Simulation summary

Crystal & Symmetry & System & Functional & Result \\
\hline
Sr$_3$Bi$_2$Te$_2$S$_4$ & R-3m & - & r2SCAN+rVV10 & average phonon linewidth-to-frequency ratio at 300 K from the Boltzmann transport equation with r2SCAN 1.7 %; phonon mean free path at 50% cumulative lattice thermal conductivity at 300 K (BTE, r2SCAN) 24.5 nm; isotropic average of the lattice thermal conductivity tensor at 300 K without isotopic disorder (phonon Boltzmann equation, r2SCAN meta-GGA) 2.29 W/m·K \\
potassium magnesium chromium oxide (K$_4$MgCr$_3$O$_{12}$) & P-3 & temperature: 300 & Boltzmann equation in r2SCAN & average phonon linewidth-to-frequency ratio at 300 K from the Boltzmann transport equation with r2SCAN 23.9 % \\
francium hafnium chloride (Fr$_2$HfCl$_6$) & Fm-3m & temperature: 300 & Boltzmann equation in r2SCAN & average phonon linewidth-to-frequency ratio at 300 K from the Boltzmann transport equation with r2SCAN 9.1 % \\